Computed values

Q: What does r2SCAN+rVV10 give for an O atom (in a molecule with no bond to the surface; bonded to P; accepting 2 H bonds from O) of intact adsorbed BuPO3H2 on α-cristobalite SiO2(101) with 4.9 single silanols per nm² (coverage 0.61 per nm²)?
A: The r(O-P) is 1.49 Å, the shortest H-bond length H···A (accepted from O) is 1.60 Å and the height along the surface normal, measured from the adsorbate-free slab's topmost heavy atom is 1.1 Å.

Q: What does r2SCAN+rVV10 give for an O atom (in C4H10O3P; bonded to P, and to Zr of the surface) of reacted BuPO3H2 (split into C4H10O3P (on Zr) and H (on O)) on hydroxylated monoclinic ZrO2(-111), with 4.5 bridging OH per nm² (coverage 0.75 per nm²) (remark: other products may be lower)?
A: The r(O-P) is 1.53 Å, the O–Zr bond length to the surface is 2.15 Å and the height along the surface normal, measured from the adsorbate-free slab's topmost heavy atom is 0.4 Å.

Task: estimate the r2SCAN+rVV10 result for an O atom (bonded to P and 2 In of the surface) of reacted O3 (split into 3 × O (on In and P)) on bare, unpassivated (110) InP (coverage = 0.68/nm2) (remark: other products may be lower).
Answer: O–P bond length to the surface 1.58 Å, length of the shortest bond from oxygen to surface indium 2.21 Å, length of the longest bond from oxygen to surface indium 2.37 Å and height along the surface normal, measured from the adsorbate-free slab's topmost heavy atom -2.4 Å

Q: What does RPBE at r2SCAN's lattice give for P on Si's site next to interstitial O in β-Si3N4 (P63/m) (charge -1, Cs symmetry)?
A: The O-P bond distance at the defect site is 1.506 Å.